{"compound": "an isolated pair of neutral Li and Ag atoms", "system": "lowest electronic state found, head-on collision, by centre-of-mass energy", "method": "scalar-relativistic CCSD(T)", "remark": "not checked against measurements", "apsis of the collision at 1 eV [angstrom]": 1.570, "apsis of the collision at 3 eV [angstrom]": 1.437, "apsis of the collision at 10 eV [angstrom]": 1.210, "apsis of the collision at 30 eV [angstrom]": 0.977, "apsis of the collision at 100 eV [angstrom]": 0.720, "apsis of the collision at 300 eV [angstrom]": 0.505}